{"formula": "(0 1 0)-oriented Cd3SeTe2 surface", "sg": "Imm2, no. 44", "case": "film thickness 20.6 Å", "xc": "GGA-PBE", "mean NN distance [Å]": 2.730, "vertical distance between the film's topmost and bottommost nuclei [Å]": 18.70, "shortest interatomic distance d_min [Å]": 2.631}
{"formula": "(0 1 0)-oriented Ga2AsN surface", "sg": "Cm, no. 8", "case": "film thickness 16.0 Å", "xc": "HSE06@PBE", "electron affinity [eV]": 3.78}
{"formula": "Te5Se4", "sg": "P1, no. 1", "case": "Sb-on-Se substitution (site 2 of 4), 1 in every 16 substituted", "xc": "GGA-PBE", "remark": "doubtful: it includes the strain energy of another functional's geometry", "substitutional energy [eV]": 0.23}
{"formula": "Ni6Pt3Fe2Mn", "sg": "Pmm2, no. 25", "xc": "PET-OMat-S (machine-learned potential)", "bulk modulus B_0 [GPa]": 153}
{"formula": "(1 0 0)-oriented NbPSe surface", "sg": "Immm, no. 71", "case": "film thickness 3.4 Å", "xc": "GGA-PBEsol", "surface energy per unit area [J m⁻²]": 1.04}
{"formula": "ordered Cd0.5Hg0.5Se0.5Te0.5", "sg": "P3m1, no. 156", "case": "neutral Hg-on-Cd antisite defect, 36-atom host supercell", "xc": "HSE", "computed maximum bandgap in the neighbourhood of the Fermi energy [eV]": 0.203, "computed HOMO-LUMO energy gap ΔE_HL [eV]": 0.203}
{"formula": "GaIn2Al3Te3Se3", "case": "freestanding sheet", "xc": "PET-OMat-S (machine-learned potential)", "ΔH_f [eV/atom]": -0.51}
{"formula": "Zr2HfCN2", "sg": "Imm2, no. 44", "xc": "PET-MAD-S 1.6 (machine-learned potential)", "remark": "without LO-TO splitting", "maximum zone-center phonon frequency (no LO-TO splitting) [cm^-1]": 576}
{"formula": "Mo2WTa3", "sg": "Amm2, no. 38", "xc": "EAM (force field)", "remark": "without LO-TO splitting", "maximum zone-center phonon frequency (no LO-TO splitting) [cm^-1]": 228}
{"formula": "Al4CuIr", "sg": "I422, no. 97", "xc": "WC", "near-Fermi-level density of states (DOS, window half-width ≈ 0.4 eV) [states/eV per atom]": 0.390}
{"formula": "(0 0 1)-oriented cubic GaMo4S8 surface", "case": "film thickness 4.8 Å", "xc": "DFT-LDA", "near-Fermi-level density of states (DOS, window half-width ≈ 0.2 eV) [states/eV per atom]": 0.391, "maximum spin magnetic moment on a single atom [μ_B]": 0.000}
{"formula": "Cs2AgInCl6 double perovskite", "sg": "Fm-3m", "case": "neutral Cs vacancy, 30-atom cell", "xc": "vdW-DF", "remark": "doubtful", "total magnetic moment per cell [μ_B]": 0.018, "maximum spin magnetic moment on a single atom [μ_B]": 0.006}